Calculated properties

| crystal | symmetry | method | result | experimental value |
|---|---|---|---|---|
| RaSrI₄ | P2₁ | HSEsol | calculated minimum vertical gap between the valence and conduction bands 4.68 eV; mass per unit volume 5.06 g/cc | - |
| Na5AuI4 | I4/mmm | HSE06 | calculated minimum vertical gap between the valence and conduction bands 3.49 eV | - |
| RbCaBrCl₂ | P4mm | HSE06 | calculated minimum vertical gap between the valence and conduction bands 6.19 eV | - |
| defect chalcopyrite CdGa2Te4 | I-4 | r2SCANh | calculated minimum vertical gap between the valence and conduction bands 2.11 eV; calculated band gap with SOC 1.81 eV; mass per unit volume 5.54 g/cc; energy relative to the most stable decomposition products -17 meV/atom | density 5.77 g/cm³ (defect chalcopyrite) |
| SrI₂ | Pbca | HSEsol | calculated minimum vertical gap between the valence and conduction bands 4.90 eV; mass per unit volume 4.65 g/cc | density 4.55 g/cm³ |
| Li₇Lu₃Cu₂As₆ | P31m | HSE06 | calculated minimum vertical gap between the valence and conduction bands 1.68 eV | - |
| YTeI | Pmmn | HSE06 | calculated minimum vertical gap between the valence and conduction bands 2.13 eV | - |
| BrCl | Cmcm | HSE06 | calculated minimum vertical gap between the valence and conduction bands 3.08 eV | - |